First-principles data

With DFT (r2SCAN), we obtain for NiRuSb6 in Pn-3, cubic a net magnetization of 0.0 μB per atom. With HSE06+D3, we obtain for Bi2GeI2 in R-3m a net magnetization of 0.0 μB per atom. With DFT (r2SCAN), we obtain for Na4CaPd15 in P4/mmm, tetragonal (remark: the magnetic order is undecided) a net magnetization of 0.1 μB per atom. With DFT (r2SCAN), we obtain for IrIn3 in P42/mnm, tetragonal a net magnetization of 0.0 μB per atom. Calculations on Mn5Ge4O18 in P-421m with DFT (r2SCAN) (remark: the magnetic order is undecided) yield a net magnetization of 0.0 μB per atom. Calculations on LiNiBi in Pnma with r2SCAN+rVV10 yield a net magnetization of 0.0 μB per atom. Calculations on Pt11Ge6 in Imm2 with DFT (r2SCAN) yield a net magnetization of 0.0 μB per atom. Calculations on TiW3 in Fm-3m with DFT (r2SCAN) yield a net magnetization of 0.0 μB per atom. With DFT (r2SCAN), we obtain for Pt4P in R-3m, rhombohedral a net magnetization of 0.0 μB per atom. Calculations on KPt2 in P6/mmm, hexagonal with r2SCAN+rVV10 (remark: the magnetic order is undecided) yield a net magnetization of 0.0 μB per atom. With DFT (r2SCAN), we obtain for WSb6O12 in R-3, rhombohedral a net magnetization of 0.0 μB per atom. With r2SCAN+U, we obtain for Rb2CoWTe2O12 in C2/m, monoclinic a net magnetization of 0.0 μB per atom.